First-principles data

We ran r²SCAN on Ba2CaTi3O9 in Cmm2 (remark: doubtful) and found that its hole effective mass (harmonic mean over directions) is 1.267 m0.
When ScGaAl₂N₄ in Cm (uniaxially strained by -3% along [010]) is calculated with GGA-PBE, the hole effective mass (harmonic mean over directions) is 1.155 m0, the energy relative to the unstrained structure is 8.598 meV per atom and the uniaxial stress σ (positive in tension) is -7.834 GPa.
When ordered Ge₀.₂₅Si₀.₇₅O₂ in P2/m is calculated with GLLB-SC, the hole effective mass (harmonic mean over directions) is 1.557 m0.
We ran GGA-PBEsol on HfZr3O8 in I-42m (at 6 GPa) (remark: doubtful) and found that its hole effective mass (harmonic mean over directions) is 1.176 m0.
We ran rev-vdW-DF2 on In₃Ga₅Se₆S₂ in P3m1 (+2% (0001) biaxial strain) (remark: doubtful: the gap is so narrow that the bands may be inverted) and found that its hole effective mass (harmonic mean over directions) is 0.103 m0.
When MgSc2SnO6 in Imm2 is calculated with GGA-PBE, the hole effective mass (harmonic mean over directions) is 1.260 m0.
When CuCrO2 in C2/m (+1% biaxial strain in the (001) plane, other dimensions held) is calculated with mBJ (remark: doubtful), the hole effective mass (harmonic mean over directions) is 1.536 m0.
When CaSrTi₂O₆ in Amm2 (-1% (001) biaxial strain) is calculated with LDA, the hole effective mass (harmonic mean over directions) is 1.166 m0, the energy relative to the unstrained structure is 2.794 meV per atom and the average in-plane stress (tensile positive) is -4.030 GPa.